Computed values

| crystal | symmetry | theory | result |
|---|---|---|---|
| BaAu4In | C2/m, No. 12 | DFT (r2SCAN) | DOS at EF 0.31 per eV per atom |
| Ag2ZnIn2S5 | Cm, No. 8 | DFT (r2SCAN) | pressure coefficient of the band gap dE_g/dP 31.7 meV/GPa; calculated band gap volume deformation potential -1.97 eV; calculated direct-gap volume deformation potential aV -1.96 eV; incompressibility K 62.0 GPa |
| LaPdTl | P-62m, No. 189 | DFT (r2SCAN) | calculated electronic band gap 0.0 eV |
| RbLiY2Se4 | Cmcm, No. 63 | r²SCAN+rVV10 | energy above the convex hull 19 meV atom⁻¹; E_coh per atom 4.73 eV per atom; crystal density 4.58 g cm⁻³ |
| Cs2RbBAs2 | C2/c, No. 15 | r²SCAN+rVV10 | energy separation between the two highest valence bands 0.00 eV |
| CuNiCoSe4 | Imma, No. 74 | DFT (r2SCAN) | magnitude of the Ni quadrupole coupling constant 8.44 MHz; highest pure quadrupole resonance frequency of nickel 4.25 MHz; Vzz at the Co nucleus -2.40 ×10²¹ V/m²; η of the EFG at Co 0.18; magnitude of the Co quadrupole coupling constant 24.3 MHz; highest pure quadrupole resonance frequency of cobalt 5.20 MHz |
| La2ScPd3Ge4 | P-4m2, No. 115 | DFT (r2SCAN) | interband imaginary permittivity ε″ at 3 eV 11; interband imaginary permittivity ε″ at 5 eV 8.4 |
| K2HgIn2I6 | P-1, No. 2 | r²SCAN+rVV10 | enthalpy of formation -0.9 eV per atom |
| FeNiP | P-62m, No. 189 | DFT (r2SCAN) | DOS at EF 0.42 per eV per atom |
| MgGe4V8O16F8 | P1 | r²SCAN+U | energy above the convex hull 95 meV atom⁻¹; crystal density 4.37 g cm⁻³ |
| La2FeAlO6 | R-3, No. 148 | r²SCAN+U | m* of holes parallel to the (001) plane 4.4 m_e; effective hole mass along the crystallographic c axis 2.0 m_e |
| Y2Ni3Al | P6_3/mmc, No. 194 | DFT (r2SCAN) | optical reflectivity R at 450 nm 55 %; optical reflectivity R at 550 nm 59 %; optical reflectivity R at 633 nm 63 %; optical reflectivity R at 650 nm 62 % |
| Ta3Mo2Ir | P4/mmm, No. 123 | DFT (r2SCAN) | interband imaginary permittivity ε″ at 3 eV 15; interband imaginary permittivity ε″ at 5 eV 16 |
| C11H15N3O7 | P-1, No. 2 | r²SCAN+rVV10 | electron DOS effective mass 9.4 m_e; effective density of states in the conduction band at room temperature 7.2e+20 cm^-3; splitting between the lowest and second-lowest conduction bands 0.17 eV; hole effective mass 47 m_e; valence-band density-of-states effective mass 15 m_e; NV (300 K) 1.5e+21 cm^-3 |
| Cs4Ca3PuCl12 | Im-3m, No. 229 | r²SCAN+U | magnitude of the Ca quadrupole coupling constant 0.896 MHz; highest pure quadrupole resonance frequency of calcium 0.192 MHz |
| γ-SeO2 | - | r²SCAN+rVV10 | CBM effective mass 1.00 m_e |